Calculated properties

a-InGaZnO4 at a low density of 5.53 g/cm³, O atom (bonded to 1 In and 2 Ga at 1.85 to 2.15 Å), non-defective cell, melt-quench realization 3 by r2SCAN with semicore states (remark: such values missed their lab check; a learned potential made the glass) → C_Q(¹⁷O) 5.48 MHz